DFT results

methyl-terminated amorphous SiO₂ with residual OH (2.8 Si-CH₃ and 1.4 OH per nm²), a model of SiOCH, reaction O-H* + SiMe2(nOct)(NMe2) → O-SiMe2(nOct)* + HNMe2 (SiMe2(nOct)(NMe2) = (dimethylamino)dimethyl(octyl)silane), cell footprint 2.90 nm², gas pressure set to 10 Pa; transition-state theory on optB88-vdW//r2SCAN+rVV10 (remark: r2SCAN+rVV10 missed its lab check on sticking probabilities; one patch of a glass that a learned potential made; the slab may have a lower form); activation energy for reaction out of the adsorbed state from the Arrhenius equation at 250 °C: 0.67 eV; base-10 logarithm of the unimolecular rate constant from the adsorbed state in s⁻¹ at 250 °C: 5.2; log10 of the backward rate constant (s⁻¹) at 250 °C: -1.0; log10 of the reactive sticking probability at 250 °C: -3.0